DFT results

With DFT-PBEsol, we obtain for a W dopant on a Hf site (14-fold site) in Hf₆BGe₂ (space group P31m, #157) (substituted fraction x = 1/18) a substitution energy of 0.31 eV.